First-principles data

We ran r2SCAN+rVV10 shifted to the HSE06 gap on the Cs-Ca-Yb-Bi compound Cs2CaYbBi2 (P-4m2) and found that its calculated absorption edge offset above Eg is 0.27 eV, its optical absorption edge at 10 μm⁻¹ (direct transitions only) is 2.43 eV, its direct absorption coefficient at 589 nm is 7.5 per μm and its ideal solar cell efficiency for a 0.5 μm thick absorber with direct absorption only is 24.7 %.
When lead palladium neptunium oxide (PbPdNpO6) (P-31c) is calculated with r2SCAN shifted to the HSE06 gap, the calculated absorption edge offset above Eg is 0.06 eV, the optical absorption edge at 10 μm⁻¹ (direct transitions only) is 2.64 eV, the direct absorption coefficient at 589 nm is 0.00 per μm and the ideal solar cell efficiency for a 0.5 μm thick absorber with direct absorption only is 14.2 %.
When barium silver gold fluoride (BaAgAuF6) (C2) is calculated with r2SCAN shifted to the HSE06 gap, the calculated absorption edge offset above Eg is 0.16 eV, the optical absorption edge at 10 μm⁻¹ (direct transitions only) is 2.05 eV and the ideal solar cell efficiency for a 0.5 μm thick absorber with direct absorption only is 17.9 %.
When bismuth zinc manganese oxide (Bi2ZnMnO6) (R3) is calculated with r2SCAN+U shifted to the HSE06 gap, the calculated absorption edge offset above Eg is 0.20 eV, the optical absorption edge at 10 μm⁻¹ (direct transitions only) is 3.44 eV, the direct absorption coefficient at 589 nm is 0.00 per μm and the ideal solar cell efficiency for a 0.5 μm thick absorber with direct absorption only is 7.6 %.